With r²SCAN, we obtain for O vacancy with added H near the amorphous HfO2/amorphous InGaZn4O7 interface (1.0 Å into the a-HfO2 from interface 1) (remark: one site in one model; one charge is only metastable; the passivant doesn't stay bonded at the defect; includes a wider rearrangement of the stack; its depth differs with its charge; the same calculation in HSE06 missed its lab check) a defect level (+3/+1) above EV of a-InGaZn4O7 of 1.91 eV.